First-principles data

a-Si3N4 (F: 4.3 nm⁻², NH: 4.3 nm⁻²), RuO4 adsorbed, in-plane cell area 1.16 nm² / r2SCAN+rVV10 (remark: not checked against measurements; one patch of a glass that a learned potential made; the slab has a lower form) / adsorption energy for molecular (undissociated) adsorption, negative if favorable: -0.58 eV
bare (111) face of copper, bis(ethylcyclopentadienyl)ruthenium adsorbed on a full inhibitor layer of acetylacetone (enol) (bound by Hacac → C5H7O2* + ½ H2; 2.7 per nm²), less one molecule per cell,, in-plane cell area 1.48 nm² / rev-vdW-DF2//r2SCAN+rVV10 (remark: not checked against measurements; the inhibitors move aside, over an unknown barrier) / adsorption energy for molecular (undissociated) adsorption, negative if favorable: -0.78 eV
bare (110) face of tungsten, tetrakis(tert-butoxo)hafnium adsorbed on a full inhibitor layer of (dimethylamino)trimethylsilane (bound by SiMe3(NMe2) → SiC5H14N* + ½ H2; 2.0 per nm²), less one molecule per cell,, in-plane cell area 1.48 nm² / optB88-vdW//r2SCAN+rVV10 (remark: not checked against measurements) / adsorption energy for molecular (undissociated) adsorption, negative if favorable: -1.63 eV
amorphous SiO2 surface with an OH density of 4.1 nm⁻², (2,4-dimethylpentadienyl)(ethylcyclopentadienyl)ruthenium adsorbed on a full inhibitor layer of acetic acid (bound by AcOH + OH* → C2H3O2* + H2O; 3.4 per nm²), in-plane cell area 1.45 nm² / rev-vdW-DF2//r2SCAN+rVV10 (remark: not checked against measurements; crowded by its periodic images; one patch of a glass that a learned potential made; the slab has a lower form) / adsorption energy for molecular (undissociated) adsorption, negative if favorable: -0.67 eV
amorphous Al2O3 surface with an OH density of 7.2 nm⁻², 1-hexyne adsorbed, in-plane cell area 1.11 nm² / r2SCAN+rVV10 (remark: not checked against measurements; includes a surface proton's move; one patch of a glass that a learned potential made; the slab has a lower form) / adsorption energy for molecular (undissociated) adsorption, negative if favorable: -0.87 eV
bare (0001) face of ruthenium, tricarbonyl(1,3-cyclohexadiene)ruthenium adsorbed on a full inhibitor layer of pyridine (bound by pyridine → pyridine*; 2.5 per nm²), in-plane cell area 1.57 nm² / rev-vdW-DF2//r2SCAN+rVV10 (remark: not checked against measurements; it binds more strongly between the inhibitors) / adsorption energy for molecular (undissociated) adsorption, negative if favorable: -0.57 eV
amorphous Ta2O5 with 4.7 OH per nm², carrying the product of O-H* + MoO2Cl2 → O-MoO2Cl* + HCl, H2 adsorbed, 1.27 nm² cell / ωB97M-V//r2SCAN+rVV10 (remark: not checked against measurements; one patch of a glass that a learned potential made; the precursor's own reaction is doubtful; the reference surface relaxed to a lower form; the slab has a lower form) / adsorption energy for molecular (undissociated) adsorption, negative if favorable: -0.09 eV
amorphous HfO2 with 6.7 OH per nm², hexamethyldisilazane adsorbed, 1.19 nm² cell / HSE06-D3(BJ)//r2SCAN+rVV10 (remark: not checked against measurements; one patch of a glass that a learned potential made) / adsorption energy for molecular (undissociated) adsorption, negative if favorable: -1.33 eV
bare (110) face of molybdenum, MoCl5 adsorbed on a full inhibitor layer of tris(dimethylamino)(methyl)silane (bound by SiMe(NMe2)3 → SiC5H15N2* + C2H6N*; 1.3 per nm²), less one molecule per cell,, in-plane cell area 1.54 nm² / rev-vdW-DF2//r2SCAN+rVV10 (remark: not checked against measurements; its electronic state is in doubt) / adsorption energy for molecular (undissociated) adsorption, negative if favorable: -6.71 eV
Cu2O(100) surface bearing 5.6 bridging OH groups per nm², representing the native oxide of copper, MoCl5 adsorbed on a full inhibitor layer of butanethiol (bound by BuSH + OH* → C4H9S* + H2O; 5.6 per nm²), in-plane cell area 1.43 nm² / optB88-vdW//r2SCAN+rVV10 (remark: not checked against measurements; the adsorbed precursor is ionized, so this holds only at about one per cell) / adsorption energy for molecular (undissociated) adsorption, negative if favorable: -0.99 eV
bare TiN(100), MoO2Cl2 adsorbed on a full inhibitor layer of butanal (bound by butanal → C4H7O* + ½ H2; 5.6 per nm²), less one molecule per cell,, 1.78 nm² cell / r2SCAN+rVV10 (remark: not checked against measurements) / adsorption energy for molecular (undissociated) adsorption, negative if favorable: -2.19 eV